Calculated properties

formula; case; theory; remark; d(N–O) at the transition state for the bond being cleaved [angstrom]; rigid-slab imaginary frequency at the first-order saddle point, given as a positive number [cm^-1]; net charge on the adsorbate at the saddle point (Bader partitioning) [e]; ZPE correction to the forward barrier [eV]
bond cleavage in N2O* to yield N2* and O* on Ir(111) with an acetylacetonate adlayer of 3.1 ligands nm⁻²; 1.61 nm² cell, acac: acetylacetonate; rev-vdW-DF2; "the layer has a lower arrangement that the search missed; the search may have missed a lower arrangement of the layer"; 1.54; 358; -0.92; -0.03